First-principles data

Crystal & Space group & Case & Method & Remark & Result \\
\hline
AlN & P6_3mc & ordered substitutional alloy with B occupying 1/4 of the Al sites, wurtzite structure, neutral Al3BN4 cell of symmetry Cm, B fills whole (0001) planes, in tension along [0001], other stresses relaxed & r2SCAN & the cell distorts with no load, and only one orientation of that was followed; B has broken a bond, so the cell is no longer wurtzite & transverse strain perpendicular to the loading direction and to [-12-10] at 15% tensile strain -2.8 %; transverse strain perpendicular to the loading direction and to [-12-10] at 17.5% tensile strain -3.0 %; transverse strain perpendicular to the loading direction and to [-12-10] at 18.8% tensile strain -3.1 %; transverse strain perpendicular to the loading direction and to [-12-10] at 20% tensile strain -3.1 % \\
decomposition of *(CH3)2NNH2 to *N(CH3)2 and *NH2 on CO-modified Mo(110) (CO coverage 10.7 nm⁻²) & - & 1.12 nm² cell & optB88-vdW//rev-vdW-DF2 & the same calculation in rev-vdW-DF2 missed its lab check on clean surfaces' barriers & forward barrier E_a,fwd, referenced to the adsorbed reactant 0.85 eV; change in apparent activation energy relative to the clean surface, both measured from the gas phase 1.49 eV \\
HMe-amd adsorbed on Al-terminated NiAl(100) & - & HMe-amd: N,N'-dimethylacetamidine & optB88-vdW//rev-vdW-DF2 & the same calculation in rev-vdW-DF2 missed its lab check on binding energies & ΔG_ads (harmonic approximation, 200 °C, 10 Pa) -1.70 eV; ΔG_ads (harmonic approximation, 300 °C, 10 Pa) -1.37 eV; ΔG_ads (harmonic approximation, 400 °C, 10 Pa) -1.05 eV \\
Cu(CH3C(O)CHC(CH2)O)(acac) adsorbed on Al/Cu-terminated η2-CuAl(001) (axes b < c < a) & - & acac: acetylacetonate & optB88-vdW//rev-vdW-DF2 & the same calculation in rev-vdW-DF2 missed its lab check & formation energy ΔE_f with respect to solid copper and gaseous CH4, H2O and H2 6.22 eV \\
Si-I & - & complex formed by a substitutional sulfur impurity and a substitutional nitrogen impurity, charge 0, spin 1/2, about C3v symmetry, nucleus: S with 3 Si at 2.31 Å, part of the defect, 2.31 Å from the atom with the most spin & r²SCAN on HSE06 geometries & the cell is far too small for this state; sensitive to the k-mesh & ³³S NQCC 24.7 MHz; atomic spin population (Voronoi partitioning) 0.025 electrons \\
In-Ga-Zn oxide (amorphous, 2:3:1 metal atomic ratio) & - & O atom (neighbours Ga at 2.01 Å (which has 5 O), In at 2.04 Å (5 O), Ga at 2.08 Å (5 O), Ga at 2.18 Å (5 O)), defect-free, quenched sample 1, 1 eV broadening, energy scale calibrated to ZnO's measured peak & r²SCAN with half a core hole & such values missed their lab check; a learned potential made the glass & onset energy of the oxygen K-edge NEXAFS spectrum at the 0.25 Mb level 532.15 eV; center of gravity of the O K-edge absorption from 528 to 548 eV 538.94 eV; O K-edge XANES peak energy (peak 1 of 4) 534.4 eV; energy position of oxygen K-edge XANES peak 2 of 4 538.1 eV; O K-edge absorption peak energy (3rd of 4 peaks) 540.6 eV; X-ray absorption peak energy E_p (O K edge, 4th of 4 peaks) 542.5 eV \\
aqueous cleavage of the Al-O bond of [AlF2(H2O)3-OH2]⁺ by water & - & 3 further explicit waters, in pure water, water exchange & B3LYP-D4/C-PCM & this method missed its lab check; ωB97M-V's barriers on metals are below measured ones & free energy rise between the two structures that determine the ωB97M-V barrier (25 °C) 29.5 kJ mol⁻¹ \\
Ru(CO)2 adsorbed on Ru(0001) precovered with 7.9 CO per nm² & - & 1.02 nm² cell & RPBE//rev-vdW-DF2 & the same calculation in rev-vdW-DF2 missed its lab check on clean surfaces; an adsorbed state may be short-lived; a ligand is bound by another atom than usual & weakening of adsorption relative to the clean surface (positive if weaker) 1.28 eV \\
Ti(CH3)Cl2* dissociation into TiCl2* and CH3* on the Si/Ti-terminated Ti5Si3(0001) surface & - & - & harmonic transition-state theory on r²SCAN+rVV10//rev-vdW-DF2 & the same calculation in rev-vdW-DF2 missed its lab check on barriers; run without spin, with rev-vdW-DF2's change with spin added; the program warned about an electronic state & log10 of the forward rate coefficient in s⁻¹ at 200 °C 5.2; log10 of the forward rate coefficient in s⁻¹ at 300 °C 6.4; log10 of the forward rate coefficient in s⁻¹ at 400 °C 7.3; log10(k_rev/s⁻¹) at 300 °C, per site at unit coverages 1.9 \\
bare (10-10) surface of β-Si3N4 & - & etch step CH2F2(g) → CH2F (on 1 N) + F (on 1 Si), with the surface's N-Si parted (CH2F2 breaking its C-F bond), 1.32 nm² cell & RPBE//r²SCAN+rVV10 & not checked against measurements & reaction energy ΔE_r (product relative to isolated reactants) -3.92 eV \\
Ti2N & P4_2/mnm & rhodium interstitial migration & r2SCAN & not checked against measurements & migration energy along [001] 0.38 eV; E_m (3D) 2.25 eV; highest saddle-point energy along the Rh diffusion path relative to bulk Rh 3.94 eV \\
hydroxylated m-ZrO2(-111) at a bridging OH coverage of 4.5 nm⁻² & - & surface O atom (bonded to Zr, and to Hf of the adsorbate; accepting an H bond from O; 0.4 Å above the adsorbate-free surface's top heavy atom) beside the adsorbed product of the step O-Hf(NMe2)3* + H2O → O-Hf(NMe2)2(OH)* + HNMe2 (earlier: Hf(NMe2)4 binds at O-H and loses NMe2 as HNMe2), coverage 0.75 per nm² & HSE06 ΔSCF on r²SCAN+rVV10 geometries & its lab check passed, but had no case like this; the product may have lower forms & O 1s binding energy (referenced to the vacuum level of the adsorbate-free surface, calibrated to one measured line) 534.56 eV; O 1s core-level shift with respect to the substrate line -0.07 eV \\